Compound, Symmetry, System, Theory, Remark, Result
Mg3MoN4, Pmn21, "Mo on Mg's site, site 4b at 0.25 0.33 0.5", r²SCAN with HSE06 band edges, -, unpaired electrons (charge +4) 0.00; unpaired electrons (charge +3) 1; unpaired electrons (charge +2) 2; unpaired electrons (charge +1) 1; unpaired electrons (charge 0) 0.00
Ag3NbSe2S2, No. 35, W_Nb defect, r²SCAN+rVV10 with HSE06 band edges, -, unpaired electrons (charge +1) 0.00; unpaired electrons (charge 0) 1; unpaired electrons (charge -1) 2
MgCdSeS, No. 160, "(10-14) surface plane, top layer Cd, then Se, from the bulk band edges", HSE06, -, electron affinity 3.49 eV
LaAu2(SO4)4, No. 12, "(100) surface plane, top layer 2 O, then 2 O", r²SCAN, -, outer atoms move out from slab middle (O) 0.01 Å
C10H12Cl2CuN4O2, No. 2, "V_C[0] defect, 2i site at (0.08, 0.16, 0.7), C-rich conditions", r²SCAN+rVV10, -, unrelaxed formation energy 7.55 eV; change of net moment 0.0 μB
C16H12Ag2N8, P-1, "C and N on each other's sites, charge: 0", r²SCAN+rVV10, -, energy to exchange two nearby atoms 0.93 eV
Li3AlN2, No. 206, "V_N defect, 8a site at (0, 0, 0)", r²SCAN with HSE06 band edges, -, emission width at 300 K (electron capture at charge +2) 0.55 eV
Ba4Hf3O10, No. 139, -, r²SCAN with HSE06 band edges, -, p type limit above valence band 0.81 eV; n type limit below conduction band 0.06 eV
BeP2, C2/c, "S on P's site, site 8f at 0.17 0.06 0.92", r²SCAN with HSE06 band edges, -, zero phonon line (hole capture at charge 0) 0.95 eV; relaxation energy (hole capture at charge 0) 0.36 eV; mean phonon energy (hole capture at charge 0) 30 meV; lower bound on the Huang Rhys factor (hole capture at charge 0) 11.8; classical barrier to nonradiative capture (hole capture at charge 0) 0.25 eV; emission peak if radiative (hole capture at charge 0) 0.60 eV
zinc-blende SiGe, -, "(V_Ge + V_Ge) complex, long-range-ordered alloy", r²SCAN, v_Ge–v_Ge(-1) can rearrange into a lower defect; v_Ge(0) can rearrange into a lower defect; v_Ge(-1) can rearrange into a lower defect, binding energy (positive if they attract) (v_Ge(-1) + v_Ge(0) → v_Ge–v_Ge(-1)) 1.53 eV
GaAl2N3, No. 8, "V_N defect, Wyckoff 2a (0.85, 0, 0.82), at the chemical potential limit that most favors the defect", r²SCAN with HSE06 band edges, further charges may be stable, formation energy with Fermi level at valence band top (charge +3) -1.64 eV; formation energy with Fermi level at valence band top (charge +2) -1.01 eV; formation energy with Fermi level at valence band top (charge +1) -0.38 eV; formation energy with Fermi level at valence band top (charge 0) 3.18 eV; formation energy with Fermi level at valence band top (charge -1) 7.11 eV; formation energy with Fermi level at valence band top (charge -2) 12.16 eV
TiP2S6, Fdd2, "(100) surface, ending in half a plane of S over S, P, 2 S, Ti, half a plane of S and S", r²SCAN, -, tensile surface stress averaged over directions -0.1 N/m